First-principles data

Calculations on monoclinic InGa₄Al₅Sb₈As₂ (P2) with r2SCANh yield a formation energy of -0.32 eV per atom. Calculations on TiW6Re3 (P4/mmm) with r²SCAN yield a formation energy of -0.13 eV per atom. Calculations on tetragonal B₄As₃P (I-42m) with r²SCAN yield a formation energy of -0.19 eV per atom. With r²SCAN, we obtain for tetragonal AgCdZnAlTe₄ (I-4) a formation energy of -0.50 eV per atom.